Computed values

monoclinic zirconia, F–La complex (F_O–La_Zr), charge +1, spin 1/2, on the O site with 3 Zr at a mean 2.09 Å, about C1 symmetry, nucleus: O with 2 Zr at 2.06 to 2.12 Å, 1 O at 2.10 Å and 1 La at 2.36 Å, with the most spin | hybrid DFT (HSE06) (remark: a lower, rearranged state exists) | ¹⁷O HFC principal value Aii (lowest in magnitude) 20.9 MHz | oxygen-17 hyperfine interaction tensor eigenvalue with the middle absolute value 22.2 MHz | ¹⁷O A-tensor eigenvalue of largest magnitude -218 MHz | core-polarisation term of the isotropic ¹⁷O HFCC 68.9 MHz
monoclinic hafnium oxide (No. 14), Lu–Nb complex (Lu_Hf–Nb_Hf), charge -1, spin 1/2, about C1 symmetry, nucleus: O with 1 Hf at 2.01 Å, 1 Nb at 2.02 Å and 1 Lu at 2.25 Å, 2.02 Å from the atom with the most spin | hybrid DFT (HSE06) | ¹⁷O HFC principal value Aii (lowest in magnitude) -6.57 MHz | oxygen-17 hyperfine interaction tensor eigenvalue with the middle absolute value 7.61 MHz | ¹⁷O A-tensor eigenvalue of largest magnitude 8.68 MHz | core-polarisation term of the isotropic ¹⁷O HFCC 2.05 MHz
α-Al2O3 (R-3c), interstitial Ir, charge 0, spin 1/2, about C1 symmetry, nucleus: O with 3 Al at 1.81 to 1.98 Å and 1 Ir at 2.05 Å, 2.05 Å from the atom with the most spin | hybrid DFT (HSE06) (remark: this charge is never the stable one) | ¹⁷O HFC principal value Aii (lowest in magnitude) -16.6 MHz | oxygen-17 hyperfine interaction tensor eigenvalue with the middle absolute value -17.4 MHz | ¹⁷O A-tensor eigenvalue of largest magnitude -47.0 MHz | core-polarisation term of the isotropic ¹⁷O HFCC 6.76 MHz